DFT results

formula & symmetry & system & theory & remark & result \\
\hline
hydroxylated monoclinic-phase HfO2 (-111), OH site density 2.3 per nm² terminal plus 2.3 per nm² bridging & - & reaction O-Hf(NEtMe)3* + O → O-Hf(NEtMe)2(NMeCHMe)* + OH (hydrogen abstraction by a radical; following O-H* + Hf(NEtMe)4 → O-Hf(NEtMe)3* + HNEtMe; the grafted Hf is bonded to two O of the surface), surface cell area 1.31 nm² & r²SCAN+rVV10 & - & zero-point correction to the reaction energy (from the separated reactants to the separated products) -0.14 eV \\
InGaZnO4 & P2/m & vacancy-silicon pair (V_Ga–Si_Ga), -2 charge state, Ga and Zn arranged in ordered rows & DFT (r2SCAN) & such values missed their lab check, which had only other elements & initial-state Zn 2p binding-energy shift from the perfect crystal (one atom 2.7 Å from the defect's centre) -0.92 eV; initial-state Zn 2p binding-energy shift from the perfect crystal (one atom 2.8 Å from the defect's centre) -0.70 eV; initial-state Ga 2p binding-energy shift from the perfect crystal (one atom 3.6 Å from the defect's centre) -1.09 eV; initial-state Zn 2p binding-energy shift from the perfect crystal (one atom 4.3 Å from the defect's centre, the lower in value of 2 sorts there) -1.11 eV; initial-state Zn 2p binding-energy shift from the perfect crystal (one atom 4.3 Å from the defect's centre, the higher in value of 2 sorts there) -0.14 eV; initial-state Ga 2p binding-energy shift from the perfect crystal (one atom 4.9 Å from the defect's centre) -0.16 eV \\
F-covered Si(110) with one adatom bound to each topmost Si & - & etch step (*Si)SiF3 + *Si-F → *Si-*Si + SiF4(g) (SiF4 leaving, with a neighbour's F; once the site has reacted with 2 F2), 1.25 nm² supercell & rev-vdW-DF2//r²SCAN+rVV10 & not checked against measurements; may include the relief of strain in an etched pit & reaction energy (to the adsorbed products, before desorption) -1.25 eV \\
amorphous SiO2 with 4.1 OH/nm² & - & reaction [C4H9O3P]H* + Hf(MeCp)2Me(OMe) → [C4H9O3P]Hf(MeCp)2(OMe)* + CH4 (Hf(MeCp)2Me(OMe) = methoxo(methyl)bis(methylcyclopentadienyl)hafnium) at a full inhibitor layer of butylphosphonic acid (bound by BuPO3H2 + OH* → PC4H10O3* + H2O; 3.4 per nm²), less one molecule per cell,, 1.45 nm² supercell, gas pressure 10 Pa & transition-state theory on HSE06-D3(BJ)//r²SCAN+rVV10 & not checked against measurements; from a constrained structure, not a true saddle; one patch of a glass that a learned potential made; the slab has a lower form; the true top may be higher; with estimated vibrations & Arrhenius activation energy of the reaction from the adsorbed state (250 °C) 0.74 eV; log10 of the rate constant of the reaction from the adsorbed state in s⁻¹ (250 °C) 4.0; log10 of the reverse rate constant in s⁻¹ (250 °C) -6.6; log10 of the reaction probability per collision (250 °C) -6.2 \\
pristine Ru(0001) & - & bis(ethylcyclopentadienyl)ruthenium adsorbed on a full inhibitor layer of bis(dimethylamino)dimethylsilane (bound by SiMe2(NMe2)2 → SiC6H17N2* + ½ H2; 1.9 per nm²), less one molecule per cell,, 1.57 nm² surface unit cell & optB88-vdW//r²SCAN+rVV10 & not checked against measurements & molecular adsorption energy (negative if bound) -1.32 eV \\
H-transfer step from adsorbed CH2OH to the Ir(211) surface, CH2OH* → CHOH* + H* & - & - & rev-vdW-DF2 & this method missed its lab check; no saddle, as the path falls straight to the products & energy of the proposed path's top above the adsorbed reactant 0.19 eV \\
initially bare Mo(110), after adsorbing 1.2 Cl per nm² & - & 0.84 nm² cell & rev-vdW-DF2//r²SCAN+rVV10 & r2SCAN+rVV10 missed its lab check on level shifts & work function 4.73 eV; change in work function from the unmodified surface -0.05 eV \\
beta-Si3N4 & P63/m & hydrogen-on-nitrogen substitution, isotropic average, 1 × 10²⁰ cm⁻³ defects of charge +2 at the N(2c) site on the C3 axis, excluding scattering by free carriers & r²SCAN + T-matrix and Boltzmann transport & this method missed its lab check on dopants that give free carriers; the defect's scattering is probably a little low; this method makes the pure crystal's conductivity far too high; rough, as a distortion around the defect is nearly unstable & lattice thermal conductivity at 300 K (free paths limited by boundaries to 20 nm) 18.3 W/(m K); lattice thermal conductivity at 300 K (free paths limited by boundaries to 100 nm) 36.0 W/(m K); lattice thermal conductivity at 300 K (free paths limited by boundaries to 1000 nm) 63.6 W/(m K) \\
Sb at the Σ5 (310)[001] symmetric tilt grain boundary in fcc Cu & - & one solute atom per 0.81 nm² & DFT (r2SCAN) & this method missed its lab check & segregation energy from a substitutional site in bulk Cu (negative if bound) (most stable site) -1.00 eV \\